Computed values

amorphous InGaZnO4 with a low mass density of 4.75 g cm⁻³, O atom (neighbours Ga at 1.81 Å (which has 4 O), Zn at 1.92 Å (4 O), In at 2.12 Å (5 O); 3.58 Å from the defect) at an O vacancy holding one H (charge -1; as H on metal; the missing O was bonded to 2 In and 1 Ga; nearest metals Ga at 1.8 Å, In at 2.2 Å, Zn at 2.7 Å, Ga at 3.0 Å and In at 3.2 Å) by r²SCAN (remark: not checked against measurements; a learned potential made the glass; it may ionize in a larger cell; metals trap two of the electrons, and in HSE06 such forms are almost never as stable as charge +1; without the cell's charged background, about 0.2 eV higher per unit of positive charge; with the core hole its sign may differ) => initial-state O 1s binding-energy shift (relative to its element's mean in the defect-free film) -0.32 eV, initial-state O 1s binding-energy shift (relative to the same atom without the defect) -0.61 eV
a-In–Ga–Zn–O with cation ratio In:Ga:Zn = 2:1:2, O atom (bonded to 2 In, 1 Ga and 1 Zn; 2.27 Å from the defect) at interstitial H (charge +1; as a hydroxyl; nearest metals Ga at 2.3 Å, Zn at 2.4 Å, Ga at 2.5 Å, Ga at 2.9 Å and In at 3.3 Å) by r²SCAN (remark: not checked against measurements; a learned potential made the glass; includes a lasting rearrangement of the glass; without the cell's charged background, about 0.2 eV higher per unit of positive charge; with the core hole its sign may differ) => initial-state O 1s binding-energy shift (relative to its element's mean in the defect-free film) 0.29 eV, initial-state O 1s binding-energy shift (relative to the same atom without the defect) 0.04 eV
a-InZnO (In:Zn = 1:3), O atom (bonded to 4 Zn; 2.89 Å from the defect) at interstitial H (charge -1; as a hydroxyl; nearest metals Zn at 2.3 Å, Zn at 2.5 Å, Zn at 2.6 Å, In at 2.7 Å and Zn at 3.0 Å) by r²SCAN (remark: not checked against measurements; a learned potential made the glass; it may ionize in a larger cell; metals trap two of the electrons, and in HSE06 such forms are almost never as stable as charge +1; without the cell's charged background, about 0.2 eV higher per unit of positive charge; with the core hole its sign may differ) => initial-state O 1s binding-energy shift (relative to its element's mean in the defect-free film) -0.08 eV, initial-state O 1s binding-energy shift (relative to the same atom without the defect) -0.15 eV
a-InGaO (In:Ga = 1:5), O atom (bonded to 3 Ga; 2.48 Å from the defect) at interstitial H (charge -1; as H on metal; nearest metals Ga at 1.6 Å, Ga at 2.0 Å, Ga at 2.4 Å, In at 3.1 Å and Ga at 3.2 Å) by r²SCAN (remark: not checked against measurements; a learned potential made the glass; usually not the lowest form at this charge; without the cell's charged background, about 0.2 eV higher per unit of positive charge; with the core hole its sign may differ) => initial-state O 1s binding-energy shift (relative to its element's mean in the defect-free film) -0.38 eV, initial-state O 1s binding-energy shift (relative to the same atom without the defect) -0.27 eV